DFT results

| Formula | Space group | System | Method | Remark | Result |
|---|---|---|---|---|---|
| Mg5TeSe4 | I-4m2 | holes | HSE06 + spin-orbit coupling | - | Seebeck coefficient at 900 K (doping 1e+18 per cm³) 720 μV/K; Seebeck coefficient at 900 K (doping 1e+19 per cm³) 522 μV/K; Seebeck coefficient at 900 K (doping 1e+20 per cm³) 322 μV/K; Seebeck coefficient at 900 K (doping 1e+21 per cm³) 117 μV/K |
| Mg₂OSe | Pmmn | n-type carriers | r2SCAN + spin-orbit coupling | - | Seebeck coefficient at 900 K (doping 1e+18 per cm³) -557 μV/K; Seebeck coefficient at 900 K (doping 1e+19 per cm³) -364 μV/K; Seebeck coefficient at 900 K (doping 1e+20 per cm³) -202 μV/K; Seebeck coefficient at 900 K (doping 1e+21 per cm³) -91 μV/K |
| YSc₃O₆ | P2₁/m | p-type transport | HSE06 + spin-orbit coupling | - | Seebeck coefficient at 900 K (doping 1e+18 per cm³) 685 μV/K; Seebeck coefficient at 900 K (doping 1e+19 per cm³) 487 μV/K; Seebeck coefficient at 900 K (doping 1e+20 per cm³) 290 μV/K; Seebeck coefficient at 900 K (doping 1e+21 per cm³) 104 μV/K |
| PtGeS | Pca2₁ | n-type carriers | r2SCAN + spin-orbit coupling | The undoped crystal's own electrons and holes change the coefficient by 10 μV/K or more up to 10¹⁸ per cm³ at 900 K, and the second set's often at heavier doping and lower temperature too. Those values hang on the gap, and on giving electrons and holes the same relaxation time. r2SCAN usually makes a gap too narrow. HSE06 gives these bands a gap of 1.39 eV | Seebeck coefficient at 900 K (doping 1e+18 per cm³) -585 μV/K; Seebeck coefficient at 900 K (doping 1e+19 per cm³) -426 μV/K; Seebeck coefficient at 900 K (doping 1e+20 per cm³) -244 μV/K; Seebeck coefficient at 900 K (doping 1e+21 per cm³) -117 μV/K |
| InAsSe3 | Cmc21 | electrons | r2SCAN + spin-orbit coupling | The undoped crystal's own electrons and holes change the coefficient by 10 μV/K or more up to 10¹⁸ per cm³ at 900 K, and the second set's often at heavier doping and lower temperature too. Those values hang on the gap, and on giving electrons and holes the same relaxation time. r2SCAN usually makes a gap too narrow. HSE06 gives these bands a gap of 1.12 eV | Seebeck coefficient at 900 K (doping 1e+18 per cm³) -528 μV/K; Seebeck coefficient at 900 K (doping 1e+19 per cm³) -426 μV/K; Seebeck coefficient at 900 K (doping 1e+20 per cm³) -251 μV/K; Seebeck coefficient at 900 K (doping 1e+21 per cm³) -115 μV/K |
| anti-CdCl2-type dicesium oxide | - | p-type transport | r2SCAN + spin-orbit coupling | - | Seebeck coefficient at 900 K (doping 1e+18 per cm³) 869 μV/K; Seebeck coefficient at 900 K (doping 1e+19 per cm³) 673 μV/K; Seebeck coefficient at 900 K (doping 1e+20 per cm³) 474 μV/K; Seebeck coefficient at 900 K (doping 1e+21 per cm³) 279 μV/K |
| RbLi₂(NH₂)₃ | Cmcm | n-type carriers | HSE06 + spin-orbit coupling | - | Seebeck coefficient at 900 K (doping 1e+18 per cm³) -546 μV/K; Seebeck coefficient at 900 K (doping 1e+19 per cm³) -349 μV/K; Seebeck coefficient at 900 K (doping 1e+20 per cm³) -166 μV/K |
| Cs₂NaHoCl₆ | Fm3̄m | n-type carriers | r2SCAN + spin-orbit coupling | - | Seebeck coefficient at 900 K (doping 1e+18 per cm³) -772 μV/K; Seebeck coefficient at 900 K (doping 1e+19 per cm³) -573 μV/K; Seebeck coefficient at 900 K (doping 1e+20 per cm³) -376 μV/K; Seebeck coefficient at 900 K (doping 1e+21 per cm³) -186 μV/K |
| CsBiO₂ | C2/c | n-type carriers | r2SCAN + spin-orbit coupling | - | Seebeck coefficient at 900 K (doping 1e+18 per cm³) -715 μV/K; Seebeck coefficient at 900 K (doping 1e+19 per cm³) -517 μV/K; Seebeck coefficient at 900 K (doping 1e+20 per cm³) -320 μV/K; Seebeck coefficient at 900 K (doping 1e+21 per cm³) -131 μV/K |
| MgHfN2 | Pnma | holes | HSE06 + spin-orbit coupling | - | Seebeck coefficient at 900 K (doping 1e+18 per cm³) 579 μV/K; Seebeck coefficient at 900 K (doping 1e+19 per cm³) 382 μV/K; Seebeck coefficient at 900 K (doping 1e+20 per cm³) 196 μV/K; Seebeck coefficient at 900 K (doping 1e+21 per cm³) 80 μV/K |
| Ba₃SnP₃ | P2₁/c | p-type transport | r2SCAN + spin-orbit coupling | The undoped crystal's own electrons and holes change the coefficient by 10 μV/K or more up to 10¹⁸ per cm³ at 900 K, and the second set's often at heavier doping and lower temperature too. Those values hang on the gap, and on giving electrons and holes the same relaxation time. r2SCAN usually makes a gap too narrow. HSE06 gives these bands a gap of 1.37 eV | Seebeck coefficient at 900 K (doping 1e+18 per cm³) 571 μV/K; Seebeck coefficient at 900 K (doping 1e+19 per cm³) 448 μV/K; Seebeck coefficient at 900 K (doping 1e+20 per cm³) 254 μV/K; Seebeck coefficient at 900 K (doping 1e+21 per cm³) 76 μV/K |
| Bi₃AsS₆ | Cmc2₁ | n-type carriers | HSE06 + spin-orbit coupling | - | Seebeck coefficient at 900 K (doping 1e+18 per cm³) -689 μV/K; Seebeck coefficient at 900 K (doping 1e+19 per cm³) -514 μV/K; Seebeck coefficient at 900 K (doping 1e+20 per cm³) -315 μV/K; Seebeck coefficient at 900 K (doping 1e+21 per cm³) -117 μV/K |
| SrCaLaSbO₆ | Pc | p-type transport | r2SCAN + spin-orbit coupling | The holes are so heavy that they may hop rather than move in bands, which the calculation assumes | Seebeck coefficient at 900 K (doping 1e+18 per cm³) 855 μV/K; Seebeck coefficient at 900 K (doping 1e+19 per cm³) 657 μV/K; Seebeck coefficient at 900 K (doping 1e+20 per cm³) 458 μV/K; Seebeck coefficient at 900 K (doping 1e+21 per cm³) 261 μV/K |
| sulphohalite (Na₆(SO₄)₂ClF) | - | p-type transport | HSE06 + spin-orbit coupling | The holes are so heavy that they may hop rather than move in bands, which the calculation assumes | Seebeck coefficient at 900 K (doping 1e+18 per cm³) 928 μV/K; Seebeck coefficient at 900 K (doping 1e+19 per cm³) 730 μV/K; Seebeck coefficient at 900 K (doping 1e+20 per cm³) 531 μV/K; Seebeck coefficient at 900 K (doping 1e+21 per cm³) 330 μV/K |
| HgCdOSe | Pca2₁ | n-type carriers | r2SCAN + spin-orbit coupling | The undoped crystal's own electrons and holes change the coefficient by 10 μV/K or more up to 10¹⁸ per cm³ at 300 K, up to 10¹⁹ at 600 K and up to 10¹⁹ at 900 K, and the second set's often at heavier doping and lower temperature too. Those values hang on the overlap, and on giving electrons and holes the same relaxation time. r2SCAN can close a real gap. HSE06 gives these bands a gap of 0.16 eV | Seebeck coefficient at 900 K (doping 1e+18 per cm³) -58 μV/K; Seebeck coefficient at 900 K (doping 1e+19 per cm³) -62 μV/K; Seebeck coefficient at 900 K (doping 1e+20 per cm³) -58 μV/K |
| CuH | P63mc | holes | HSE06 + spin-orbit coupling | - | Seebeck coefficient at 900 K (doping 1e+18 per cm³) 706 μV/K; Seebeck coefficient at 900 K (doping 1e+19 per cm³) 508 μV/K; Seebeck coefficient at 900 K (doping 1e+20 per cm³) 314 μV/K; Seebeck coefficient at 900 K (doping 1e+21 per cm³) 146 μV/K |